DFT results

formula	case	functional	av. Ba–F bond distance [Å]	mean Ba–O(water) bond distance [Å]	total number of HBs donated to the outer solvating waters	H-bond count with outer waters (solute as acceptor)
aqueous [BaF(H2O)7]⁺	dodecahedral, singlet	B3LYP-D4/C-PCM with 12 explicit outer waters	2.620	2.884	14	7